Computed values

r2SCAN ΔSCF on r2SCAN+rVV10 geometries run on HfO2(-111) (monoclinic, hydroxylated, 2.3 terminal OH + 2.3 bridging OH + 2.3 H2O per nm²), Hf atom (bonded to 4 N, and to O of the surface) of intact adsorbed Hf(NEtMe)4, adsorbate coverage of 0.76 per nm² (remark: its lab check passed, but had no case like this; at best metastable, as a reacted form is lower; a bond of the surface opens; less sure for a transition metal in a compound) finished: core-level Hf 4f7/2 binding-energy shift (relative to the substrate's own line) = -0.68 eV, initial-state part of the Hf 4f7/2 shift (relative to the substrate's own line) = -0.60 eV, final-state (screening) part of the Hf 4f7/2 shift (relative to the substrate's own line) = -0.08 eV